{"formula": "outward diffusion of Si at the Rh(111) surface", "case": "1.8 Si atoms/nm², from its most stable site 2.15 to 4.3 Å deep to that on the surface", "xc": "BEEF-vdW on rescaled rev-vdW-DF2 geometries", "remark": "not checked against measurements; metastable, as a structure with a displaced host atom lies lower; the saddle leads to a state with a displaced host atom; not the effective barrier, as the route passes a lower minimum that would trap the atom", "energy of the saddle point relative to the starting site (without zero-point energy) [eV]": 0.30}